{"formula": "Mn2Rh3Ge", "sg": "P63/mmc, #194", "case": "at the lattice parameters of Mn2Co3Ge", "xc": "HSE12s", "calculated bandgap [eV]": 0.00}
{"formula": "NbSn2Te3SSe2", "sg": "Cm, #8", "xc": "HSE06+D3(BJ)", "calculated bandgap [eV]": 0.00}
{"formula": "Co8Fe4AlSi3", "sg": "Pm-3m, #221", "case": "(001)-plane biaxial strain: +3%", "xc": "r2SCAN", "calculated bandgap [eV]": 0.00}
{"formula": "Ca2Zr2N5", "sg": "P4/mmm, #123", "xc": "PBEsol", "calculated bandgap [eV]": 0.00}
{"formula": "Ti4O5", "sg": "I4/m, #87", "case": "(001)-plane biaxial strain: -2%", "xc": "HSE06", "calculated bandgap [eV]": 0.00}
{"formula": "SrTi2O4", "sg": "Cmcm", "xc": "mBEEF", "calculated bandgap [eV]": 0.00}
{"formula": "ZrNb2Mn", "sg": "P4/mmm, #123", "case": "+4.5% strain along [110], no Poisson relaxation", "xc": "vdW-DF2", "calculated bandgap [eV]": 0.00}
{"formula": "Zr3S", "sg": "P6322, #182", "xc": "HISS+SOC", "calculated bandgap [eV]": 0.00}